Dissolved V in ScAl [Pm-3m] (rich limits set by the pure elements or spontaneous vacancies, ignoring other compounds) was studied in PBEsol on r2SCAN geometries (remark: the same calculation in r2SCAN missed its lab check; this route is in doubt), where its equilibrium Ea for Sc-vacancy-assisted diffusion from the ground-state site, Sc-rich equals 4.25 eV, its equilibrium activation energy for diffusion by the Al vacancy mechanism, relative to its most stable site (Sc-rich limit) equals 3.39 eV, its equilibrium activation energy for diffusion by the Sc vacancy mechanism, relative to its most stable site (Al-rich limit) equals 1.75 eV and its equilibrium Ea for Al-vacancy-assisted diffusion from the ground-state site, Al-rich equals 4.62 eV.